Computed values

Al(C2H5)3 adsorbed on Al-terminated RuAl(100) precovered with 2.5 Me-amd per nm², 1.61 nm² cell, Me-amd: N,N'-dimethylacetamidinate
functional: rev-vdW-DF2
remark: a rough estimate, and no saddle; the path's top lies elsewhere
energy to press the molecule through the layer, relative to the gas: 0.25 eV

Si2H6 adsorbed on Si-terminated C54-TiSi2(111) precovered with 3.9 (Cp) per nm², periodic surface cell of 1.82 square nanometres
functional: rev-vdW-DF2
remark: the layer has a lower arrangement that the search missed; a rough estimate, and no saddle
energy to press the molecule through the layer, relative to the gas: 0.69 eV